DFT results

When orthorhombic silicon(IV) selenide in Ibam, no. 72 is calculated with r2SCAN, the volumetric mass density is 3.37 g/cc, the E_hull (compound itself excluded from the hull) is 9 meV/atom and the cohesive energy is 3.76 eV atom⁻¹. Measurements on SiSe2 (Ibam) find a density of 3.65 g/cm³. Measurements on SiSe2 (phase not stated) find a cohesive energy of 3.61 eV per atom (heats of formation).